First-principles data

PdSe$_{2}$S$_{4}$Cl$_{2}$ (P$\bar{1}$, No. 2) / r2SCAN+rVV10 / nearest neighbours (S–S): 2.03 Å / nearest neighbours (Se–S): 2.26 Å / nearest neighbours (Pd–Cl): 2.31 Å
Li$_{4}$InRh$_{3}$O$_{8}$ (R$\bar{3}$m, No. 166) / r²SCAN / computed band gap: 1.78 eV
Y$_{6}$Pd$_{13}$Ga$_{4}$ (Im$\bar{3}$m, No. 229) / r²SCAN / unscreened plasma energy of free electrons: 2.88 eV / lowest plasmon: 11.76 eV / plasmonic quality −ε1/ε2 at 633 nm: 0.20 / sunlight absorbed by an opaque piece: 41 % / daylight through a 10 nm film: 33 % / mean interband ε2 from 800 to 2500 nm: 45
K$_{3}$SmNb$_{2}$O$_{8}$ (P$\bar{3}$m1, No. 164) / r²SCAN / electron effective mass: 1.10 m_e
yttrium chromate(V) (I4$_{1}$22, No. 98) / GW (G0W0 from HSE06) / computed band gap: 2.45 eV
C30H30CoN4O10 (P-1) / HSE06 / computed band gap: 2.68 eV
Li4AgU3S8 (R-3m) / r²SCAN / site moments (U): 2.13 μB
ZrNi$_{4}$Sb (F$\bar{4}$3m, No. 216) / r²SCAN / site moments (Zr): -0.09 μB / site moments (Ni): 0.35 μB / site moments (Sb): 0.04 μB
Cu$_{6}$AuGe (P$\bar{6}$m2, No. 187) / r²SCAN / resistivity times mean free path along worst axis: 13.6 ×10⁻¹⁶ Ω m²
ScVB$_{3}$ (Cmcm, No. 63) / r²SCAN / bulk modulus: 227 GPa
VRuPt$_{2}$ (Pmmn, No. 59) / r²SCAN / site moments (V): -0.76 μB / site moments (Ru): 1.04 μB / site moments (Pt): 0.22 μB
Tl2CoCl2F2 (C2/m) / HSE06 / sizes of the largest moments within atomic spheres (Co): 2.57 μB
discandium carbide (R$\bar{3}$m, No. 166) / r²SCAN / bulk over shear modulus: 1.75 / longitudinal sound speed: 6.86 km/s / transverse sound speed: 3.91 km/s / mean sound speed: 4.34 km/s / Debye temperature: 496 K / minimum lattice thermal conductivity: 1.2 W/(m K)
CaAgF$_{6}$ (P$\bar{1}$, No. 2) / r²SCAN / elastic constant (C11): 81.5 GPa / elastic constant (C12): 15.2 GPa / elastic constant (C13): 32.8 GPa / elastic constant (C22): 61.9 GPa / elastic constant (C23): 48.3 GPa / elastic constant (C33): 81.7 GPa
Nb$_{2}$SiTe$_{4}$ (P2$_{1}$/c, No. 14) / r2SCAN+rVV10 / electron mass (at 3° from a): 0.28 m_e / electron mass (along b): 0.39 m_e / electron mass (at 3° from the normal to the ab plane): 1.6 m_e
CeAgI$_{6}$ (P$\bar{1}$, No. 2) / r2SCAN+rVV10 / states at Fermi level with spin-orbit coupling: 0.34 per eV per atom
Tm$_{4}$O$_{4}$(BO$_{3}$)Cl (P2$_{1}$/c, No. 14) / r²SCAN (remark: 4f levels left out) / energy above hull: 2 meV/atom / density: 8.00 g/cm³
Ni$_{2}$IrGe (P4/mmm, No. 123) / r²SCAN / mean Bader charge (Ni): 0.12 e / mean Bader charge (Ir): -0.73 e / mean Bader charge (Ge): 0.49 e
Pd8PtIn2 (C2/m) / r²SCAN / electrons per atom (filled shells, Pd 4d): 9.3 / band centre from the Fermi level (filled shells, Pd 4d): -2.53 eV / electrons per atom (filled shells, Pt 5d): 9.0 / band centre from the Fermi level (filled shells, Pt 5d): -2.64 eV / electrons per atom (filled shells, In 5s): 1.0 / band centre from the Fermi level (filled shells, In 5s): -6.42 eV
V$_{4}$AlC$_{2}$P (P$\bar{6}$m2, No. 187) / r²SCAN / field gradient Vzz (P): -4.04 ×10²¹ V/m² / field gradient's asymmetry (P): 0.00
Bi$_{2}$OS$_{2}$ (C2/m, No. 12) / r2SCAN shifted to the HSE06 gap + SOC / refractive index at 589 nm (at 19° from a): 3.35 / refractive index at 589 nm (at 32° from c): 3.46 / refractive index at 589 nm (along b): 3.80
KPdUSe3 (Cmcm) / r2SCAN+rVV10 / nearest neighbours (Pd–Se): 2.52 Å / nearest neighbours (U–Se): 2.80 Å / nearest neighbours (K–Se): 3.28 Å
Sc$_{5}$Ga$_{2}$Sb$_{2}$ (Cmce, No. 64) / r²SCAN / plasma frequency: 1.21 eV / rms Fermi velocity: 1.78 ×10⁵ m/s / resistivity times mean free path: 65.9 ×10⁻¹⁶ Ω m² / lowest plasma frequency: 0.82 eV / highest plasma frequency: 1.44 eV / resistivity times mean free path along best axis: 46.3 ×10⁻¹⁶ Ω m²
ZrSnSe$_{3}$ (C2/m, No. 12) / r2SCAN+rVV10 / electrons per atom (filled shells, Zr 4d): 2.7 / electrons per atom (filled shells, Sn 5s): 1.8 / band centre from the valence band top (filled shells, Sn 5s): -5.59 eV / electrons per atom (filled shells, Sn 5p): 1.8 / electrons per atom (filled shells, Se 4p): 4.5 / band centre from the valence band top (filled shells, Se 4p): -2.52 eV